Simulation summary

r2SCAN+rVV10 run on Rb2Y2NpSe6 (C2/m) finished: distance to the next valence band of its spin = 0.03 eV